First-principles data

Compound  Theory  Formation energy [eV per atom]
filled skutterudite Fe₄P₁₂U  r²SCAN  -0.5